Formula	Symmetry	Theory	Bulk elastic modulus [GPa]
AlVO4	Cmcm	PBEsol	114
FeOs2RuAl8	Pm	PET-OMat-S (machine-learned potential)	160
Ca4MgAg	P4/mmm	PBEsol	26
RaAg2SiSe4	I222	PBEsol	37